{"compound": "BLiO4Si", "space_group": "I-4", "system": "evaluated at temperature T = 300 K", "method": "DFT-r2SCAN", "lattice thermal conductivity (a) [W/(m K)]": 28, "lattice thermal conductivity (b) [W/(m K)]": 28, "lattice thermal conductivity (c) [W/(m K)]": 27}